DFT results

Task: estimate the r²SCAN+D3(BJ) result for a sheet of HfSSe [P21/m] (2 layers).
Answer: conduction band minimum below the vacuum level 5.02 eV

Q: What does r²SCAN give for the (100) surface plane of Rb$_2$CdF$_2$Cl$_2$ [I4/mmm] (film 9.1 angstroms in thickness)?
A: The conduction band minimum below the vacuum level is 1.96 eV.

Q: What does r²SCAN give for the (001) surface plane of wolframite indium orthoniobate (film 7.7 angstroms in thickness)?
A: The conduction band minimum below the vacuum level is 3.71 eV.

Task: estimate the WC result for the (110) surface plane of dicalcium nitride hydride (Ca$_2$NH) [Fd-3m] (film 8.8 angstroms in thickness).
Answer: conduction band minimum below the vacuum level 1.36 eV

Task: estimate the r²SCAN result for the (010) surface plane of La$_2$WN$_4$ [Fddd] (film 5.3 angstroms in thickness).
Answer: conduction band minimum below the vacuum level 3.05 eV

Q: What does PBEsol+D3 give for the (010) surface of BaHOBr [Pnma] (8.6 Å film)?
A: The conduction band minimum below the vacuum level is 2.02 eV.

Task: estimate the r²SCAN+D4 result for the (100) surface plane of Na$_4$InBr$_5$ [I4/m] (film 19.2 angstroms in thickness).
Answer: conduction band minimum below the vacuum level 1.79 eV

Task: estimate the HSE result for the (010) surface plane of Cd$_2$ZnS$_3$ [Pmn2$_1$] (film 12.1 angstroms in thickness).
Answer: conduction band minimum below the vacuum level 3.86 eV